Within r2SCAN, La₂Ni₄P₃Pd (P4̄m2) is found to have a states at the Fermi level per eV per atom of its element (La 5d) of 0.48, a states at the Fermi level per eV per atom of its element (La 4f) of 0.096, a states at the Fermi level per eV per atom of its element (Ni 3d) of 0.79, a states at the Fermi level per eV per atom of its element (Pd 4d) of 0.37 and a states at the Fermi level per eV per atom of its element (P 3p) of 0.41.
Within r2SCAN, Hf₂Si₄Ti₃ (P2₁/c) is found to have a states at the Fermi level per eV per atom of its element (Hf 5d) of 0.63, a states at the Fermi level per eV per atom of its element (Ti 3d) of 0.93 and a states at the Fermi level per eV per atom of its element (Si 3p) of 0.091.
Within r2SCAN, GaIrMn (Pnma) is found to have a states at the Fermi level per eV per atom of its element (Mn 3d) of 0.29, a states at the Fermi level per eV per atom of its element (Ir 5d) of 0.34, a states at the Fermi level per eV per atom of its element (Ga 4s) of 0.050 and a states at the Fermi level per eV per atom of its element (Ga 4p) of 0.17.
Au₄Si₄Y₃ (Immm) was studied in r2SCAN, where its states at the Fermi level per eV per atom of its element (Y 4d) equals 0.34, its states at the Fermi level per eV per atom of its element (Au 5d) equals 0.067 and its states at the Fermi level per eV per atom of its element (Si 3p) equals 0.14.
Y2ScAg6 (C2/m) was studied in r2SCAN, where its states at the Fermi level per eV per atom of its element (Y 4d) equals 0.98, its states at the Fermi level per eV per atom of its element (Sc 3d) equals 0.78 and its states at the Fermi level per eV per atom of its element (Ag 4d) equals 0.039.
Within r2SCAN, AsCHfNb (P3̄m1) is found to have a states at the Fermi level per eV per atom of its element (Hf 5d) of 0.28, a states at the Fermi level per eV per atom of its element (Nb 4d) of 0.23, a states at the Fermi level per eV per atom of its element (C 2p) of 0.036, a states at the Fermi level per eV per atom of its element (As 4s) of 0.006 and a states at the Fermi level per eV per atom of its element (As 4p) of 0.092.
Within r2SCAN, Ga₄YZr (Immm) is found to have a states at the Fermi level per eV per atom of its element (Y 4d) of 0.55, a states at the Fermi level per eV per atom of its element (Zr 4d) of 0.68, a states at the Fermi level per eV per atom of its element (Ga 4s) of 0.009 and a states at the Fermi level per eV per atom of its element (Ga 4p) of 0.13.
Within r2SCAN, AgCu₂SeTe (P2₁/m) is found to have a states at the Fermi level per eV per atom of its element (Ag 4d) of 0.11, a states at the Fermi level per eV per atom of its element (Cu 3d) of 0.27, a states at the Fermi level per eV per atom of its element (Te 5s) of 0.010, a states at the Fermi level per eV per atom of its element (Te 5p) of 0.67 and a states at the Fermi level per eV per atom of its element (Se 4p) of 0.62.